Task: estimate the AM05 result for trigonal InAl₅Sb₆ (P31m, #157).
Answer: calculated smallest direct gap 0.914 eV